Within DFT (PBE), orthorhombic Li2Pb (Cmcm, #63) is found to have a theoretical density of 6.03 g/cm^3, a formation energy with respect to competing phases of 2 meV atom⁻¹, a cohesive energy E_c of 2.37 eV per atom and a DOS(E_F) of 0.27 per eV per atom.
Within DFT (r2SCAN), tetragonal YbPd2Ge2 (I4/mmm, #139) is found to have a theoretical density of 9.61 g/cm^3, a formation energy with respect to competing phases of -22 meV atom⁻¹, a cohesive energy E_c of 4.36 eV per atom and a DOS(E_F) of 0.82 per eV per atom.
Within DFT (r2SCAN), orthorhombic AlWO4 (Immm, #71) is found to have a theoretical density of 7.65 g/cm^3, a formation energy with respect to competing phases of 9 meV atom⁻¹ and a cohesive energy E_c of 6.52 eV per atom. Measurements on AlWO4 (C2/m) find a density of 7.69 g/cm³ (single crystal).
Within DFT (r2SCAN), trigonal La3Mg2In (P-3m1, #164) is found to have a theoretical density of 5.15 g/cm^3, a formation energy with respect to competing phases of 15 meV atom⁻¹, a cohesive energy E_c of 3.25 eV per atom and a DOS(E_F) of 1.08 per eV per atom.
monoclinic ordered Sn0.5Ge0.5F2 (P21, #4) was studied in rev-vdW-DF2, where its theoretical density equals 4.30 g/cm^3.
Within DFT (r2SCAN), rhombohedral Sr2BiScO6 (R-3, #148) is found to have a theoretical density of 6.30 g/cm^3, a formation energy with respect to competing phases of 7 meV atom⁻¹ and a cohesive energy E_c of 5.36 eV per atom.
ReTcZn (P-3m1) (no spin) was studied in DFT (r2SCAN), where its theoretical density equals 13.44 g/cm^3, its cohesive energy E_c equals 5.12 eV per atom and its DOS(E_F) equals 0.561 per eV per atom.
Ba3GeSi2O9 (C2/c) was studied in r2SCAN+rVV10, where its theoretical density equals 4.40 g/cm^3, its formation energy with respect to competing phases equals 6 meV atom⁻¹ and its cohesive energy E_c equals 6.10 eV per atom.
NaCl-type yttrium monosulphide was studied in DFT (r2SCAN), where its theoretical density equals 4.76 g/cm^3, its formation energy with respect to competing phases equals -45 meV atom⁻¹, its cohesive energy E_c equals 5.80 eV per atom and its DOS(E_F) equals 0.45 per eV per atom. Measurements on YS (Fm-3m) find a density of 4.92 g/cm³ (cubic).
Ag2ScO2 (P-3m1) was studied in DFT (r2SCAN), where its theoretical density equals 6.63 g/cm^3, its formation energy with respect to competing phases equals 72 meV atom⁻¹, its cohesive energy E_c equals 5.02 eV per atom and its DOS(E_F) equals 0.10 per eV per atom.
hexagonal SrYbIn4 (P-6m2, #187) was studied in DFT (r2SCAN), where its theoretical density equals 7.11 g/cm^3, its formation energy with respect to competing phases equals 10 meV atom⁻¹, its cohesive energy E_c equals 2.83 eV per atom and its DOS(E_F) equals 0.22 per eV per atom.
Within r2SCAN+rVV10, monoclinic Na2AgVSe4 (Pc, #7) is found to have a theoretical density of 4.33 g/cm^3, a formation energy with respect to competing phases of 43 meV atom⁻¹ and a cohesive energy E_c of 3.46 eV per atom.
Within DFT (r2SCAN), cubic ScRu2Al (Fm-3m, #225) is found to have a theoretical density of 7.72 g/cm^3, a formation energy with respect to competing phases of 35 meV atom⁻¹, a cohesive energy E_c of 5.65 eV per atom and a DOS(E_F) of 0.99 per eV per atom.
Within r2SCAN+rVV10, Ti2O3(OH)2·2H2O (P21/m) is found to have a theoretical density of 2.80 g/cm^3 and a cohesive energy E_c of 4.88 eV per atom.
tetragonal IrCuBe2 (P4/mmm, #123) was studied in DFT (r2SCAN), where its theoretical density equals 10.91 g/cm^3, its formation energy with respect to competing phases equals 39 meV atom⁻¹, its cohesive energy E_c equals 5.07 eV per atom and its DOS(E_F) equals 0.18 per eV per atom.
orthorhombic KMoO3F (Pnma, #62) was studied in DFT (PBEsol), where its theoretical density equals 3.56 g/cm^3.
Within DFT (r2SCAN), cubic LiPtIn2 (Fm-3m, #225) is found to have a theoretical density of 10.24 g/cm^3, a formation energy with respect to competing phases of 21 meV atom⁻¹, a cohesive energy E_c of 3.61 eV per atom and a DOS(E_F) of 0.23 per eV per atom.
Within DFT (PBE), cubic Sc2NiCu (Fm-3m, #225) is found to have a theoretical density of 5.31 g/cm^3, a formation energy with respect to competing phases of 4 meV atom⁻¹, a cohesive energy E_c of 4.52 eV per atom and a DOS(E_F) of 0.78 per eV per atom.
Within DFT (PBEsol), cubic Y4PtAg3 (Im-3m, #229) is found to have a theoretical density of 8.17 g/cm^3 and a DOS(E_F) of 0.60 per eV per atom.
vaesite (nickel disulphide) was studied in DFT (r2SCAN), where its theoretical density equals 4.42 g/cm^3, its formation energy with respect to competing phases equals -52 meV atom⁻¹ and its cohesive energy E_c equals 3.95 eV per atom. In experiments on NiS2 (Pa-3), the density is 4.45 g/cm³ (vaesite, calculated from X-ray cell).
tetragonal BaRhSn2Sb (I4mm, #107) was studied in DFT (r2SCAN), where its theoretical density equals 7.43 g/cm^3, its cohesive energy E_c equals 4.03 eV per atom and its DOS(E_F) equals 0.321 per eV per atom.
Within DFT (r2SCAN), tetragonal Cs2CaH4 (I4/mmm, #139) is found to have a theoretical density of 3.13 g/cm^3 and a formation energy with respect to competing phases of -5 meV atom⁻¹.
orthorhombic PtGeTe (Pca21, #29) was studied in r2SCAN+rVV10, where its theoretical density equals 10.61 g/cm^3, its formation energy with respect to competing phases equals 9 meV atom⁻¹ and its cohesive energy E_c equals 4.73 eV per atom.
Within DFT (r2SCAN), BaAl2Te4 (I422) is found to have a theoretical density of 4.61 g/cm^3 and a cohesive energy E_c of 3.69 eV per atom.